monoclinic-phase HfO2 (-111), bare, then loaded with HF at 0.8 per square nanometre, recoil ejection of Hf from the surface, kick along the outward normal to the Hf atom, which has 6 Hf-O and 1 Hf-F bonds to the surface and lies 1.71 Å below the highest atom, 1.31 nm² cell at 0 K, one trajectory after a recoil of 25.3 eV, the departing fragment being the kicked atoms with any ligands that hung on them, less any that have broken away; r2SCAN molecular dynamics; normal kinetic energy of the departing fragment at 113.43 fs 2.03 eV; normal kinetic energy of the departing fragment at 146.25 fs 1.93 eV; normal kinetic energy of the departing fragment at 177.22 fs 3.21 eV; normal kinetic energy of the departing fragment at 206.95 fs 1.77 eV; normal kinetic energy of the departing fragment at 241.94 fs 1.62 eV